DFT results

PBEsol ΔSCF on r²SCAN+rVV10 geometries predicts that a Cl atom (in ClH2Si; bonded to Si) of the adsorbed product of the step SiH2Cl2 → SiH2Cl* + Cl* on bare Ta(110) slab (coverage = 0.81/nm2) (remark: not checked against measurements; the product may have lower forms) has a Cl 2p3/2 BE shift (after adding the work function of the surface without adsorbates, reference: Cl attached to Si in SiH2Cl2 vapor) of -2.42 eV.

r²SCAN ΔSCF on r²SCAN+rVV10 geometries predicts that a surface Mo atom (bonded to H and 10 Mo, and to Si of the adsorbate; level with the adsorbate-free surface's top heavy atom; one of 2 alike) beside intact adsorbed SiH2(NHtBu)2 on bare Mo(110) (coverage 0.65 per nm²) (remark: its lab check passed, but had no case like this; at best metastable, as a reacted form is lower) has a Mo 3d5/2 binding energy (referenced to the Fermi level, calibrated to one measured line) of 227.55 eV, a Mo 3d5/2 binding energy shift relative to the substrate peak of -0.35 eV, a Mo 3d5/2 BE shift from the substrate line (initial-state part only) of -0.30 eV and a final-state relaxation term in BE(Mo 3d5/2) − BE(substrate Mo 3d5/2) of -0.05 eV.

HSE06 on r²SCAN geometries predicts that the recoil ejection of O from the surface of bare monoclinic ZrO2(-111) (kick 25° from the outward normal at a random open azimuth to the O atom, which has 2 O-Zr bonds to the surface and is outermost, 1.33 nm² cell at 0 K) (remark: not checked against measurements) has an unrelaxed binding energy of O (cost of removal as a neutral atom, all atoms fixed) of 9.18 eV.

r²SCAN + T-matrix and Boltzmann transport predicts that Sb on Zn's site in zinc-blende ZnSe (space group F-43m) (charge +1, no free-carrier scattering, 1e20 defects/cm³) (remark: this method missed its lab check on dopants that give free carriers; the defect's scattering is probably a little low) has a phonon heat conductivity at a temperature of 200 K of 12.9 W m⁻¹ K⁻¹, a phonon heat conductivity at a temperature of 400 K of 7.48 W m⁻¹ K⁻¹ and a phonon heat conductivity at a temperature of 600 K of 5.18 W m⁻¹ K⁻¹.

optB86b-vdW on r²SCAN geometries predicts that vacancy-mediated migration of Sb in Mo3Si (space group Pm-3n, cubic) (substitutional on the Mo site, paired with V_Mo) (remark: not checked against measurements; an upper bound; activation energies built on it missed their lab check) has a migration barrier in all three dimensions of 2.90 eV and a maximum saddle-point energy of the dopant-moving jumps, with the lowest dopant–vacancy pair as zero of 2.69 eV.

r²SCAN with half a core hole predicts that an O atom (neighbours Ga at 1.83 Å (which has 4 O), Zn at 1.96 Å (4 O), Zn at 2.00 Å (4 O)) in a-GaZnO (Ga:Zn = 2:1) (no defects, quench #4, broadening = 1 eV, energy calibrated to expt. ZnO peak) (remark: such values missed their lab check; a learned potential made the glass) has an O K-edge absorption threshold (taken at a cross-section of 0.25 Mb) of 532.40 eV, an O K-edge XAS centroid (528–548 eV) of 538.57 eV, an O K-edge XANES peak energy (peak 1 of 2) of 535.3 eV and a photon energy of O K-edge absorption peak 2 of 2 of 538.5 eV.

RPBE ΔSCF on r²SCAN+rVV10 geometries predicts that a surface Al atom (bonded to 8 Al, and to Sn of the adsorbate; 0.1 Å above the adsorbate-free surface's top heavy atom; one of 2 alike) beside reacted Sn(NMe2)4 (split into C6H18N3Sn (on Al) and C2H6N (on Al)) on bare Al(111) (coverage 0.91 per nm²) (remark: its lab check passed, but had no case like this; other products may be lower) has an Al 2p3/2 binding energy (referenced to the Fermi level, calibrated to one measured line) of 72.56 eV and an Al 2p3/2 binding energy shift relative to the substrate peak of -0.08 eV.

HISS gives a nearest-neighbor V_Si–H_i pair in low quartz (SiO2) (μ_tot(q = -1) = 0 μB, μ_tot(q = -2) = 1 μB) (remark: a lower electronic state was found; one charge is never the lowest (negative U); such values missed their lab check) a vertical optical transition energy for electron ionization at q = -2 of 7.54 eV and a vertical emission energy for radiative hole capture at charge state -2 of 1.43 eV.

harmonic transition-state theory on RPBE//rev-vdW-DF2 gives the reaction HCOOH* → COOH* + H* on Rh(211) precovered with 1.7 hfac per nm² (1.78 nm² cell, hfac: hexafluoroacetylacetonate) (remark: the layer has a lower arrangement that the search missed; the search may have missed a lower arrangement of the layer; any barrier to entering the layer is left out; the saddle is mainly another motion than the bond's breaking) a log10 γ (reaction probability per gas-phase collision with the surface, no blocking by the layer, 300 °C) of -6.7.

HSE06 hybrid DFT gives a nearest-neighbor S_C–S_C pair in C (space group Fd-3m, cubic) (charge +1, spin 1/2, about C2h symmetry, nucleus: C with 4 C at 1.51 to 1.56 Å, 2.56 Å from the atom with the most spin, mean of 4 alike) a smallest-magnitude principal value of the ¹³C hyperfine tensor of 8.21 MHz, an intermediate-magnitude principal value of the ¹³C hyperfine tensor of 8.30 MHz, a largest-magnitude principal value of the ¹³C hyperfine tensor of 13.2 MHz and a core-polarization correction to the ¹³C Fermi-contact hyperfine coupling of -0.93 MHz.

RPBE-D3//r²SCAN+rVV10 predicts that NO bound to hydroxylated bixbyite-phase In2O3(111), areal density of bridging OH 3.4/nm² (adsorbed as the whole molecule, 0.56 per square nanometre) (remark: not checked against measurements) has an electronic adsorption energy ΔE_ads, exothermic negative of -0.27 eV.

r²SCAN+rVV10 gives the reaction Al-O + HCl → Al-Cl + H-O of one molecule with one Al-O bond in amorphous phase of Zr2Al2O7 (one site selected for a low-lying product, d(Al–O) = 1.83 Å, attacked Al with 5 O neighbors, leaving O with 2 Al and 1 Zr, ∠ at O = 111° and 127° from this bond) (remark: this method missed its lab check on reaction energies; a learned potential made the glass; other bonds change too; the search is unsure in glasses with a metal; the molecule splits at another bond first; the attacked bond doesn't fully break) a reaction energy ΔE referenced to the isolated molecule and the bare glass, negative if favorable of -0.12 eV.

r2SCAN meta-GGA predicts that the recoil ejection of SiBr from the surface of hydrogen-terminated silicon (100)-(2×1) with singly capped dimer atoms and 3.4 × 10¹⁴ cm⁻² of bromine in place of hydrogen (COM kick to SiBr along the outward normal, 3 Si-Si bonds to slab, group's Si at depth 2.07 Å from topmost atom, A_cell = 1.18 nm², T = 0 K) (remark: Bader's method divides the host's own bonds unreliably) has a Bader effective charge of the struck silicon atom before momentum transfer of 0.52 e and an average net atomic charge (Bader) per Si atom bonded to it before the recoil is applied of 0.28 e.

rev-vdW-DF2 gives CH adsorbed on (112)-oriented, Si-terminated tetragonal WSi2 after prior adsorption of 12.1 N atoms/nm² (simulation cell of 1.24 nm² in the surface plane) (remark: the surface itself rearranges; the layer rearranges into a higher form than its reference, and a lower one may exist; the layer has a lower arrangement that the search missed; may include a further rebuilding of the surface) a shortest C–Si bond length between adsorbate and surface of 1.80 Å, a shortest C–W bond length between adsorbate and surface of 2.37 Å and an internal C-H bond length of the adsorbate of 1.09 Å.

r²SCAN + T-matrix and Boltzmann transport predicts that Sb_Zn in ZnInGaO4 (space group R3m, rhombohedral) (ordered host, 1×10²⁰ defects per cm³ in charge state +3, excluding free-carrier scattering) (remark: this method missed its lab check on dopants that give free carriers; the defect's scattering is probably a little low; the real, disordered material conducts heat much less well) has a phonon thermal conductivity parallel to the c-axis at T = 300 K of 13.6 W m⁻¹ K⁻¹.

PBEsol on HSE06 geometries predicts that interstitial Mo in wurtzite GaN (space group P63mc) (charge +3, spin 3/2, about Cs symmetry, nucleus: Ga with 4 N at 1.94 to 1.96 Å, 3.89 Å from the atom with the most spin) has a ⁶⁹Ga quadrupolar coupling constant C_Q of 10.5 MHz and an integrated spin magnetization in the atom's Voronoi volume of 0.015 electrons.

r²SCAN+rVV10 gives the band of the bend of OH bonded to three Ti (mixed with the symmetric Ti-O stretch of O bonded to three Ti; the higher in wavenumber of 2 such; 3 modes per cell) on TiN(111) with one monolayer of O continuing the lattice at the next N sites, every third O carrying H (lateral cell size 0.9 nm²) (remark: not checked against measurements; an idealized termination) an IR intensity per cell with the field normal to the surface of 0.0 km/mol.

HSE06 hybrid DFT predicts that B_N in zinc-blende BN (charge +3, spin 1/2, about C1 symmetry, nucleus: N with 4 B at 1.55 to 1.58 Å, 2.02 Å from the atom with the most spin) (remark: this charge is never the stable one) has an isotropic part of the nitrogen-14 hyperfine tensor of 30.4 MHz, a ¹⁴N anisotropic hyperfine constant b (A∥ = a + 2b) of 6.55 MHz, a ¹⁴N quadrupole coupling constant e²qQ/h of 0.80 MHz, a η of 0.44, an integrated spin magnetization in the atom's Voronoi volume of 0.108 electrons and a PAW-sphere s spin population of the atom of 0.011 electrons.

r2SCAN meta-GGA gives an O atom (neighbours Ga at 2.07 Å (which has 5 O), In at 2.17 Å (6 O), In at 2.20 Å (6 O), In at 2.34 Å (4 O); 4.18 Å from the defect) at an O vacancy holding one H (charge 0; as H on metal; the missing O was bonded to 1 In and 2 Ga; nearest metals In at 2.1 Å, Ga at 2.1 Å, Ga at 2.2 Å, Ga at 3.1 Å and In at 3.4 Å) in a-InGaO (In:Ga = 1:1) (remark: a learned potential made the glass; this form is never the stable one in HSE06) an integrated s spin density within the atom's PAW sphere of 0.009 electrons and a p-projected spin density integrated over the atomic PAW sphere of 0.056 electrons.

r2SCAN meta-GGA gives an O atom (bonded to 1 In and 2 Ga; 2.62 Å from the defect) at interstitial H (charge +1; as a hydroxyl; nearest metals Ga at 2.3 Å, Ga at 2.5 Å, Ga at 2.7 Å, In at 2.9 Å and In at 3.1 Å) in a-InGaO (In:Ga = 1:5) (remark: such values missed their lab check; a learned potential made the glass) an oxygen-17 quadrupolar coupling C_Q of 6.55 MHz and a quadrupole asymmetry parameter η of 0.16.

HSE06 hybrid DFT predicts that a nearest-neighbor Sr_Hf–V_O pair in polar orthorhombic HfO2 (space group Pca21, orthorhombic) (charge +1, spin 1/2, on the O site with 3 Hf at a mean 2.10 Å, about C1 symmetry, nucleus: O with 3 Hf at 2.12 to 2.16 Å and 1 Sr at 2.72 Å, 2.66 Å from the atom with the most spin) (remark: this charge is never the stable one; the electron may be partly the host's own; the sign means little, as η is near 1) has an eQV_zz/h at the ¹⁷O nucleus of 1.66 MHz and a η of 0.99.

harmonic transition-state theory on optB88-vdW//rev-vdW-DF2 gives the reaction Si(CH3)2* → SiCH3* + CH3* on Al/Cu-terminated θ-CuAl2(101) (remark: the same calculation in rev-vdW-DF2 missed its lab check on barriers) a log10(k_f/s⁻¹) at 200 °C of 0.8, a log10(k_f/s⁻¹) at 300 °C of 2.7, a log10(k_f/s⁻¹) at 400 °C of 4.1 and a log10 of the reverse reaction rate per site in s⁻¹ at unit coverages and 300 °C of 4.1.

RPBE ΔSCF on r²SCAN+rVV10 geometries predicts that an N atom (in C11H22HfN3; bonded to 2 C and Hf, and to Ru of the surface) of reacted HfCp(NMe2)3 (split into C11H22HfN3 (on Al and Ru) and H (on Ru)) on bare RuAl(110) (coverage 1.00 per nm²) (remark: not checked against measurements; other products may be lower) has a core-level N 1s binding-energy shift (relative to N bonded to 2 C and Hf in gaseous HfCp(NMe2)3, a mean over 3 such atoms, after adding the adsorbate-free surface's work function) of 0.06 eV.

HSE06 on r²SCAN+rVV10 geometries predicts that HfO2 in the monoclinic P21/c phase, anion-doped with S on 6.25% of anion sites (relaxed lattice, Hf32O60S4 simulation cell) (remark: not checked against measurements) has a relative energy (polar Pca2_1 phase = 0) of -83.4 meV per formula unit.

RPBE on r²SCAN geometries gives Cd_N in Ta2N (space group P-31m, trigonal) (lowest-energy inequivalent site, rich limits bounded by the elemental phases or spontaneous vacancy formation, competing compounds not considered) (remark: not checked against measurements) a Cd impurity formation energy in the Ta-rich limit, referenced to bulk Cd of 7.24 eV and a Cd impurity formation energy in the N-rich limit, referenced to bulk Cd of 9.59 eV.

BEEF-vdW on rev-vdW-DF2 geometries gives an ordered monolayer of the carboxylic acid C11H5F17O2 (R-COOH → RCOO* + ½ H2, R = 1H,1H,2H,2H-perfluorodecyl) on adsorbate-free Pt(111) surface (coverage 3 molecules nm⁻², 1 per surface cell) (remark: this kind of calculation missed its lab check; such changes were mostly too negative) a coating-induced work function change of 0.11 eV.

r²SCAN+rVV10//rev-vdW-DF2 predicts that the reaction Al(hfac)(CH3)2* → Al(CH3)2* + hfac* on Al/Cu-terminated η2-CuAl(001) (axes b < c < a) (hfac: hexafluoroacetylacetonate) (remark: this method puts whole depositions too far uphill) has an energy of reaction with all species adsorbed separately of 0.96 eV.

PBE0-D3(BJ)/SMD//B3LYP-D4 predicts that the acidic hydrolysis of Si(OH)3-F with H3O⁺ in aqueous solution (Si–F bond scission) (with 6 extra explicit water molecules and 1 M etchant, via an associative route) (remark: this method missed its lab check; probably too high, as the hydronium must stay beside the bond) has a Δ‡G at 25 °C (greatest increase from the reactants or any preceding local minimum) of 72.6 kJ mol⁻¹ and a decadic logarithm of the Eyring–Polanyi rate per bond in s⁻¹ at 25 °C with etchant at 1 mol dm⁻³ of 0.1.

r²SCAN+rVV10 on rev-vdW-DF2 geometries predicts that an ordered monolayer of the amine C18H39N (R-NH2 → RNH2*, R = octadecyl) on adsorbate-free Ti(0001) surface (coverage 3.85 molecules nm⁻², 2 per surface cell) (remark: this kind of calculation missed its lab check; r2SCAN+rVV10's magnetism here may be an artefact; such changes were mostly too negative; without spin, though the layer may be magnetic) has a coating-induced work function change of -2.61 eV.

r2SCAN meta-GGA gives an In atom (bonded to 6 O; 2.40 Å from the defect) at interstitial H (charge +1; as a hydroxyl; nearest metals In at 2.4 Å, In at 2.4 Å, In at 2.7 Å, Ga at 2.7 Å and Ga at 2.9 Å) in a-InGaO (In:Ga = 2:1) (remark: not checked against measurements; a learned potential made the glass; without the cell's charged background, about 0.2 eV higher per unit of positive charge; with the core hole its sign may differ) an initial-state ΔBE(In 1s) vs. the In mean in the defect-free film of 0.52 eV and a defect-induced initial-state shift in the In 1s binding energy of the same atom of 0.08 eV.

r²SCAN+rVV10 gives one Se atom on free-standing monolayer h-BN with a four-atom hole (one N and its three neighbours) whose 6 rim atoms each carry one H (remark: not checked against measurements; roughly relaxed, and needn't be a minimum or a saddle) an energy with respect to the isolated atom, constrained at the neck of the widest channel of 1.28 eV.

r2SCAN meta-GGA gives an O atom (bonded to 3 In; 3.11 Å from the defect) at an O vacancy holding two H (charge 0; as two H on metals; the missing O was bonded to 4 In; nearest metals In at 2.2 Å, In at 2.2 Å, In at 2.2 Å, In at 2.4 Å and In at 3.7 Å) in amorphous In-Ga oxide (In:Ga = 3:1) (remark: not checked against measurements; a learned potential made the glass; with the core hole its sign may differ) an initial-state ΔBE(O 1s) vs. the O mean in the defect-free film of -0.22 eV and a defect-induced initial-state shift in the O 1s binding energy of the same atom of -0.12 eV.